Computed values

r2SCAN+rVV10 gives AcI3 in Cmcm a D_calc of 6.12 g/cm^3, a signed distance to the hull of all other phases (positive above) of 6 meV/atom and an energy of cohesion of 3.89 eV per atom.